First-principles data

compound & symmetry & system & method & remark & result \\
\hline
TiNbMn$_2$Fe$_2$ & Cmc2$_1$ & - & DFT-LDA & - & density 8.411 g/cm³; mean distance to the nearest neighbour 2.407 Å; lattice constant a 4.739 Å; lattice constant b 7.967 Å; lattice constant c 7.578 Å; mean distance from Fe to its 6 nearest neighbours 2.349 Å \\
Ge$_5$Si$_7$ & Cm & - & r2SCAN meta-GGA & - & formation energy 0.02 eV/atom \\
ordered CdS$_{0.6}$Se$_{0.4}$ & R$\bar{3}$m & - & DFT (PBE) & - & formation energy -0.49 eV/atom \\
Sb$_4$AsTe$_4$Br & Cm & 2D sheet, thickness of 2 layers & MACE-MPA-0+D3(BJ) (machine-learned potential) & - & cleavage energy 0.43 J/m2 \\
WMoS$_2$Se$_2$ & Cm & - & MACE-MPA-0+D3(BJ) (machine-learned potential) & - & formation energy -0.80 eV/atom \\
In3Se2S & Cm & - & PET-OMat-S+D3(BJ) (machine-learned potential) & - & shear modulus (Hill average) 15.96 GPa; Young's modulus (Hill average) 40.24 GPa; Poisson's ratio (Hill average) 0.260 \\
CrMnO$_4$ & P2$_1$/m & N dopant on an O site (N$_{\mathrm{O}}$) (next to 2 Cr and 1 Mn), 12.5% N substitution & r2SCAN meta-GGA & - & net spin moment of the cell 9 μB; largest spin moment on one atom 2.868 μB \\
HfZr$_2$Ti$_2$N$_5$ & R3m & - & PW91 & doubtful: it includes the strain energy of another functional's geometry & formation energy -1.99 eV/atom \\
AlTlS$_2$ & P6$_3$/mmc & Mn dopant on an Al site (Mn$_{\mathrm{Al}}$), 1/8 substitution & DFT (PBEsol) & doubtful: the moment doesn't fit the electron count, so bands are partly filled on this k-mesh & theoretical gap between filled and empty levels 0.000 eV \\
ordered Hf$_{0.75}$Ti$_{0.25}$S$_2$ & P2/m & - & PET-OMat-S+D3(BJ) (machine-learned potential) & - & volume 20.8 Å³/atom \\
ordered WGe$_{0.5}$Si$_{1.5}$ (010) surface & Amm2 & film thickness 9.2 Å & r2SCAN meta-GGA & - & work function 4.34 eV \\
ordered Hf$_{0.5}$Zr$_{0.5}$O$_2$ (010) surface & Pc & film thickness 15.7 Å & rev-vdW-DF2 & doubtful: it includes the strain energy of another functional's geometry & surface energy 1.61 J/m2 \\
CuPt-ordered In$_{0.5}$Ga$_{0.5}$Sb (11$\bar{2}$0) surface & - & film thickness 6.8 Å & DFT (PBE) & - & surface energy 0.39 J/m2 \\
TiMo (110) surface & C2/m & film thickness 9.8 Å & DFT (PBE) & - & work function 3.75 eV \\
Heusler TiRu2Al & Fm-3m & (110) surface, 4.3 Å film & DFT (PBEsol) & - & surface energy 2.61 J/m2 \\
InGaAsSb & P3m1 & (11-20) surface, 8.6 Å film & B3LYP & - & electron affinity 3.39 eV \\